compound; system; functional; remark; result
amorphous SiO2; one Cl2 molecule; transition-state theory on r2SCAN on r2SCAN+rVV10 geometries; "not checked against measurements; a learned potential made the glass; may hold only below about 10^2 Pa; uncertain by an order of magnitude or more; a real film may be far more permeable"; dilute-gas permeability at 25 °C (log10 of the value in mol/(m s Pa), median of 5 cells) -45.8
Si₄O₅N₂ (amorphous); one NO molecule, at one cell's bottleneck, in a ring of 6 Si, 1 N and 5 O atoms, centred 1.97 Å from the nearest atom of the undisturbed glass, closest contact N to O 2.33 Å; transition-state theory on r2SCAN+rVV10; "not checked against measurements; a learned potential made the glass; the search can miss sites where the gas takes an electron or reacts; uncertain by an order of magnitude or more; a real film may be far more permeable"; "log10 permeability coefficient (mol m⁻¹ s⁻¹ Pa⁻¹) for that cell at 25 °C, dilute gas -37.4; log10 permeability coefficient (mol m⁻¹ s⁻¹ Pa⁻¹) for that cell at 200 °C, dilute gas -29.3; log10 permeability coefficient (mol m⁻¹ s⁻¹ Pa⁻¹) for that cell at 400 °C, dilute gas -25.2; log10 permeability coefficient (mol m⁻¹ s⁻¹ Pa⁻¹) for that cell at 900 °C, dilute gas -20.9"
amorphous SiOC (9 at.% C, no H, modeled as Si₄₂C₁₀O₆₄); one CO molecule; transition-state theory on PBE0-D3(BJ) on r2SCAN+rVV10 geometries; "not checked against measurements; the glass is a bond-switching model; for the intact gas, which may also react with the glass; uncertain by an order of magnitude or more; a real film may be far more permeable"; "dilute-gas permeability at 25 °C (log10 of the value in mol/(m s Pa), median of 5 cells) -24.6; dilute-gas permeability at 200 °C (log10 of the value in mol/(m s Pa), median of 5 cells) -21.2; dilute-gas permeability at 400 °C (log10 of the value in mol/(m s Pa), median of 5 cells) -19.4; dilute-gas permeability at 900 °C (log10 of the value in mol/(m s Pa), median of 5 cells) -17.5"
amorphous SiCN:H with a hydrogen content of 39 at.% (simulation cell Si₃₆N₂₂C₂₈H₅₄); one NH3 molecule; transition-state theory on rev-vdW-DF2 on r2SCAN+rVV10 geometries; "not checked against measurements; the glass is a bond-switching model; may hold only below about 10^4 Pa; uncertain by an order of magnitude or more; a real film may be far more permeable; in some cells a lower path may be missing"; dilute-gas permeability at 25 °C (log10 of the value in mol/(m s Pa), median of 5 cells) -21.8
a-SiOCN containing 11 at.% H (Si₄₀O₄₀N₁₈C₁₀H₁₄ cell); one He atom, at one cell's bottleneck, in a ring of 7 Si, 2 N and 5 O atoms, centred 1.76 Å from the nearest atom of the undisturbed glass, closest contact He to O 2.18 Å; transition-state theory on r2SCAN+rVV10; "not checked against measurements; the glass is a bond-switching model; uncertain by an order of magnitude or more; a real film may be far more permeable"; "log10 permeability coefficient (mol m⁻¹ s⁻¹ Pa⁻¹) for that cell at 25 °C, dilute gas -24.4; log10 permeability coefficient (mol m⁻¹ s⁻¹ Pa⁻¹) for that cell at 200 °C, dilute gas -20.3; log10 permeability coefficient (mol m⁻¹ s⁻¹ Pa⁻¹) for that cell at 400 °C, dilute gas -18.2"
a-SiBCN containing 8 at.% H (Si₂₈B₂₄N₅₄C₈H₁₀ cell); one Ne atom, at one cell's bottleneck, in a ring of 8 Si, 3 B and 11 N atoms, centred 1.97 Å from the nearest atom of the undisturbed glass, closest contact Ne to H 2.06 Å; transition-state theory on r2SCAN+rVV10; "not checked against measurements; the glass is a bond-switching model; uncertain by an order of magnitude or more; a real film may be far more permeable"; "log10 permeability coefficient (mol m⁻¹ s⁻¹ Pa⁻¹) for that cell at 25 °C, dilute gas -20.3; log10 permeability coefficient (mol m⁻¹ s⁻¹ Pa⁻¹) for that cell at 200 °C, dilute gas -17.9; log10 permeability coefficient (mol m⁻¹ s⁻¹ Pa⁻¹) for that cell at 400 °C, dilute gas -16.6"
amorphous hydrogenated carbon (a-C:H) containing 36 at.% hydrogen (C₉₆H₅₄ model); one Kr atom, at one cell's bottleneck, in a ring of 24 C atoms, centred 1.75 Å from the nearest atom of the undisturbed glass, closest contact Kr to H 2.17 Å; transition-state theory on r2SCAN+rVV10; "not checked against measurements; the glass is a bond-switching model; uncertain by an order of magnitude or more; a real film may be far more permeable"; "log10 permeability coefficient (mol m⁻¹ s⁻¹ Pa⁻¹) for that cell at 25 °C, dilute gas -52.2; log10 permeability coefficient (mol m⁻¹ s⁻¹ Pa⁻¹) for that cell at 200 °C, dilute gas -38.2; log10 permeability coefficient (mol m⁻¹ s⁻¹ Pa⁻¹) for that cell at 400 °C, dilute gas -31.1"
hydrogenated amorphous SiC with 42 atomic percent hydrogen (simulated as Si₄₀C₄₄H₆₀); one triplet O2 molecule, at one cell's bottleneck, centred 1.66 Å from the nearest atom of the undisturbed glass, closest contact O to H 1.99 Å; transition-state theory on r2SCAN+rVV10; "not checked against measurements; the glass is a bond-switching model; the search can miss sites where the gas takes an electron or reacts; uncertain by an order of magnitude or more; a real film may be far more permeable"; "log10 permeability coefficient (mol m⁻¹ s⁻¹ Pa⁻¹) for that cell at 25 °C, dilute gas -29.6; log10 permeability coefficient (mol m⁻¹ s⁻¹ Pa⁻¹) for that cell at 200 °C, dilute gas -24.3; log10 permeability coefficient (mol m⁻¹ s⁻¹ Pa⁻¹) for that cell at 400 °C, dilute gas -21.5"
amorphous porous organosilicate (SiCOH) with a 2:3 molar ratio of methyl groups to silicon (Si₂₇C₁₈O₄₅H₅₄ structural model); one Ar atom, at one cell's bottleneck, centred 3.16 Å from the nearest atom of the undisturbed glass, closest contact Ar to H 3.19 Å; transition-state theory on r2SCAN+rVV10; "not checked against measurements; the glass is a bond-switching model; may be far too high, as there is hardly a barrier; the top is approximate, as no saddle converged; uncertain by an order of magnitude or more; a real film may be far more permeable"; "log10 permeability coefficient (mol m⁻¹ s⁻¹ Pa⁻¹) for that cell at 25 °C, dilute gas -11.1; log10 permeability coefficient (mol m⁻¹ s⁻¹ Pa⁻¹) for that cell at 200 °C, dilute gas -11.6; log10 permeability coefficient (mol m⁻¹ s⁻¹ Pa⁻¹) for that cell at 400 °C, dilute gas -11.9"
hydrogenated amorphous silicon carbonitride (SiCN:H) with 21% H (modelled as Si46N32C26H28); one NH3 molecule, at one cell's bottleneck, in a ring of 9 Si, 3 C and 6 N atoms, centred 1.9 Å from the nearest atom of the undisturbed glass, closest contact H to H 1.66 Å; transition-state theory on r2SCAN+rVV10; "not checked against measurements; the glass is a bond-switching model; for the intact gas, which may also react with the glass; uncertain by an order of magnitude or more; a real film may be far more permeable"; "log10 permeability coefficient (mol m⁻¹ s⁻¹ Pa⁻¹) for that cell at 200 °C, dilute gas -30.1; log10 permeability coefficient (mol m⁻¹ s⁻¹ Pa⁻¹) for that cell at 400 °C, dilute gas -25.8"
Nb₂O₅ (amorphous); one H2 molecule; transition-state theory on r2SCAN on r2SCAN+rVV10 geometries; "not checked against measurements; a learned potential made the glass; uncertain by an order of magnitude or more; a real film may be far more permeable"; "dilute-gas permeability at 25 °C (log10 of the value in mol/(m s Pa), median of 5 cells) -28.5; dilute-gas permeability at 200 °C (log10 of the value in mol/(m s Pa), median of 5 cells) -22.9; dilute-gas permeability at 400 °C (log10 of the value in mol/(m s Pa), median of 5 cells) -20.0"
boron-doped amorphous silica (4 B per 15 Si, Si₃₀B₈O₇₂ supercell); one Ar atom, at one cell's bottleneck, in a ring of 7 Si, 1 B and 8 O atoms, centred 1.94 Å from the nearest atom of the undisturbed glass, closest contact Ar to O 2.65 Å; transition-state theory on r2SCAN+rVV10; "not checked against measurements; the glass is a bond-switching model; uncertain by an order of magnitude or more; a real film may be far more permeable"; "log10 permeability coefficient (mol m⁻¹ s⁻¹ Pa⁻¹) for that cell at 200 °C, dilute gas -28.4; log10 permeability coefficient (mol m⁻¹ s⁻¹ Pa⁻¹) for that cell at 400 °C, dilute gas -24.2; log10 permeability coefficient (mol m⁻¹ s⁻¹ Pa⁻¹) for that cell at 900 °C, dilute gas -19.8"
amorphous AlN; one Ar atom, at one cell's bottleneck, in a ring of 5 Al and 5 N atoms, centred 1.44 Å from the nearest atom of the undisturbed glass, closest contact Ar to Al 2.21 Å; transition-state theory on r2SCAN+rVV10; "not checked against measurements; a learned potential made the glass; bonds of the glass change; a lower path may be missing; uncertain by an order of magnitude or more; a real film may be far more permeable"; "log10 permeability coefficient (mol m⁻¹ s⁻¹ Pa⁻¹) for that cell at 25 °C, dilute gas -152.0; log10 permeability coefficient (mol m⁻¹ s⁻¹ Pa⁻¹) for that cell at 200 °C, dilute gas -101.0; log10 permeability coefficient (mol m⁻¹ s⁻¹ Pa⁻¹) for that cell at 400 °C, dilute gas -75.2"
fluorine-doped silicate glass (SiOF) with 7 at% F (Si₃₆F₈O₆₈ supercell); one Ne atom; transition-state theory on rev-vdW-DF2 on r2SCAN+rVV10 geometries; "not checked against measurements; the glass is a bond-switching model; uncertain by an order of magnitude or more; a real film may be far more permeable; in some cells the top is approximate, as no saddle converged"; "dilute-gas permeability at 25 °C (log10 of the value in mol/(m s Pa), median of 5 cells) -18.5; dilute-gas permeability at 200 °C (log10 of the value in mol/(m s Pa), median of 5 cells) -16.7; dilute-gas permeability at 400 °C (log10 of the value in mol/(m s Pa), median of 5 cells) -15.7; dilute-gas permeability at 900 °C (log10 of the value in mol/(m s Pa), median of 5 cells) -14.7"
BPSG with an atomic ratio B:P:Si = 3:2:14 (modeled as Si₂₈B₆P₄O₇₅); one H2O molecule; transition-state theory on rev-vdW-DF2 on r2SCAN+rVV10 geometries; "not checked against measurements; the glass is a bond-switching model; uncertain by an order of magnitude or more; a real film may be far more permeable; in some cells a lower path may be missing"; "dilute-gas permeability at 200 °C (log10 of the value in mol/(m s Pa), median of 5 cells) -17.6; dilute-gas permeability at 400 °C (log10 of the value in mol/(m s Pa), median of 5 cells) -17.0; dilute-gas permeability at 900 °C (log10 of the value in mol/(m s Pa), median of 5 cells) -16.2"
Al₂SiO₅ (amorphous); one H2O molecule, at one cell's bottleneck, centred 1.8 Å from the nearest atom of the undisturbed glass, closest contact H to O 1.56 Å; transition-state theory on r2SCAN+rVV10; "not checked against measurements; a learned potential made the glass; bonds of the glass change; for the intact gas, which may also react with the glass; uncertain by an order of magnitude or more; a real film may be far more permeable"; "log10 permeability coefficient (mol m⁻¹ s⁻¹ Pa⁻¹) for that cell at 200 °C, dilute gas -24.4; log10 permeability coefficient (mol m⁻¹ s⁻¹ Pa⁻¹) for that cell at 400 °C, dilute gas -21.8; log10 permeability coefficient (mol m⁻¹ s⁻¹ Pa⁻¹) for that cell at 900 °C, dilute gas -19.0"
SiO₂ glass with six Si atoms per OH group (represented by Si₃₆O₇₅H₆); one HF molecule, at one cell's bottleneck, in a ring of 9 Si and 9 O atoms, centred 2.17 Å from the nearest atom of the undisturbed glass, closest contact H to O 1.73 Å; transition-state theory on r2SCAN+rVV10; "not checked against measurements; the glass is a bond-switching model; uncertain by an order of magnitude or more; a real film may be far more permeable"; "log10 permeability coefficient (mol m⁻¹ s⁻¹ Pa⁻¹) for that cell at 200 °C, dilute gas -13.6; log10 permeability coefficient (mol m⁻¹ s⁻¹ Pa⁻¹) for that cell at 400 °C, dilute gas -13.9"
PSG with a 1:8 P:Si atomic ratio (modeled as Si₃₂P₄O₇₄); one CO2 molecule, at one cell's bottleneck, in a ring of 12 Si and 12 O atoms, centred 2.03 Å from the nearest atom of the undisturbed glass, closest contact C to O 2.42 Å; transition-state theory on r2SCAN+rVV10; "not checked against measurements; the glass is a bond-switching model; may hold only below about 10^4 Pa; uncertain by an order of magnitude or more; a real film may be far more permeable"; log10 permeability coefficient (mol m⁻¹ s⁻¹ Pa⁻¹) for that cell at 25 °C, dilute gas -25.2
CH₂-bridged OSG (SiCOH) with CH₂ at 25% of the bridging sites (modeled as Si₃₂C₁₆O₄₈H₃₂); one CO2 molecule; transition-state theory on rev-vdW-DF2 on r2SCAN+rVV10 geometries; "not checked against measurements; the glass is a bond-switching model; uncertain by an order of magnitude or more; a real film may be far more permeable; in some cells a lower path may be missing"; "dilute-gas permeability at 200 °C (log10 of the value in mol/(m s Pa), median of 5 cells) -21.8; dilute-gas permeability at 400 °C (log10 of the value in mol/(m s Pa), median of 5 cells) -19.8"
TiO₂ (amorphous); one H2O molecule, at one cell's bottleneck, centred 2.04 Å from the nearest atom of the undisturbed glass, closest contact H to O 1.59 Å; transition-state theory on r2SCAN+rVV10; "not checked against measurements; a learned potential made the glass; may hold only below about 10^1 Pa; for the intact gas, which may also react with the glass; the gas only turns or shifts at the saddle; a lower path may be missing; uncertain by an order of magnitude or more; a real film may be far more permeable"; log10 permeability coefficient (mol m⁻¹ s⁻¹ Pa⁻¹) for that cell at 25 °C, dilute gas -41.2
amorphous ZrSiO4; one He atom, at one cell's bottleneck, in a ring of 3 Zr, 4 Si and 7 O atoms, centred 1.59 Å from the nearest atom of the undisturbed glass, closest contact He to O 2.08 Å; transition-state theory on r2SCAN+rVV10; "this method missed its lab check on average over such films; a learned potential made the glass; uncertain by an order of magnitude or more; a real film may be far more permeable"; "log10 permeability coefficient (mol m⁻¹ s⁻¹ Pa⁻¹) for that cell at 25 °C, dilute gas -29.2; log10 permeability coefficient (mol m⁻¹ s⁻¹ Pa⁻¹) for that cell at 200 °C, dilute gas -23.3; log10 permeability coefficient (mol m⁻¹ s⁻¹ Pa⁻¹) for that cell at 400 °C, dilute gas -20.3; log10 permeability coefficient (mol m⁻¹ s⁻¹ Pa⁻¹) for that cell at 900 °C, dilute gas -17.3"
hydrogenated amorphous Si network (H₁₂Si₁₀₈) in which 10% of the atoms are H; one HCl molecule; transition-state theory on rev-vdW-DF2 on r2SCAN+rVV10 geometries; "not checked against measurements; a learned potential made the glass; for the intact gas, which may also react with the glass; may be too low, as a cell with no path isn't counted; uncertain by an order of magnitude or more; a real film may be far more permeable"; "dilute-gas permeability at 25 °C (log10 of the value in mol/(m s Pa), median of 2 cells) -53.9; dilute-gas permeability at 200 °C (log10 of the value in mol/(m s Pa), median of 2 cells) -39.7; dilute-gas permeability at 400 °C (log10 of the value in mol/(m s Pa), median of 2 cells) -32.5"
amorphous SiN:H containing 20 at.% hydrogen (modeled as Si₄₄N₆₂H₂₆); one Xe atom; transition-state theory on r2SCAN on r2SCAN+rVV10 geometries; "not checked against measurements; the glass is a bond-switching model; uncertain by an order of magnitude or more; a real film may be far more permeable"; "dilute-gas permeability at 25 °C (log10 of the value in mol/(m s Pa), median of 5 cells) -123.6; dilute-gas permeability at 200 °C (log10 of the value in mol/(m s Pa), median of 5 cells) -83.4; dilute-gas permeability at 400 °C (log10 of the value in mol/(m s Pa), median of 5 cells) -63.0"
ZrO₂ (amorphous); one H2 molecule; transition-state theory on rev-vdW-DF2 on r2SCAN+rVV10 geometries; "not checked against measurements; a learned potential made the glass; for the intact gas, which may also react with the glass; uncertain by an order of magnitude or more; a real film may be far more permeable; in some cells the gas reacts beyond the saddle, or a lower path may be missing"; "dilute-gas permeability at 25 °C (log10 of the value in mol/(m s Pa), median of 5 cells) -50.1; dilute-gas permeability at 200 °C (log10 of the value in mol/(m s Pa), median of 5 cells) -36.7; dilute-gas permeability at 400 °C (log10 of the value in mol/(m s Pa), median of 5 cells) -29.9"